DFT results

According to r2SCAN, In5Zr2Mg (Pbam) has a PDOS(EF) of zirconium 4d orbitals per eV per atom of Zr of 0.61, a PDOS(EF) of indium 5s orbitals per eV per atom of In of 0.081 and a PDOS(EF) of indium 5p orbitals per eV per atom of In of 0.17.